Simulation summary

- Ge4 In3 O14 Y1 [R3̄m]: DFT-PBEsol volume 10.7 Å3/atom